Computed values

- monoclinic FFeO (P21/c): hybrid DFT (HSE06) largest sphere-integrated Fe moment magnitude 3.88 μ_B, largest sphere-integrated O moment magnitude 0.11 μ_B [measured: FFeO (P42/mnm): ordered moment = 4.8 μB (for Fe, 4.2 K)]
- Ti2MnAg (P4/mmm): DFT (r2SCAN) Drude plasma frequency 3.89 eV, Fermi-surface rms average of vF 3.67 ×10⁵ m/s, ρ0λ product 13.1 ×10⁻¹⁶ Ω m², lowest free-carrier plasma energy 3.45 eV, maximum plasma frequency 4.08 eV, ρ × λ (best axis) 12.1 ×10⁻¹⁶ Ω m²
- rhombohedral Ba4LuMn3O12 (R-3m): r2SCAN+U Mn–O nearest-neighbor distance 1.84 Å, Lu–O nearest-neighbor distance 2.16 Å, Ba–O nearest-neighbor distance 2.84 Å
- monoclinic Fr2H8Mg3 (C2/m): DFT (r2SCAN) formation energy relative to the convex hull 38 meV per atom, density 3.87 g/cm3, formation enthalpy with spin-orbit coupling -0.259 eV/atom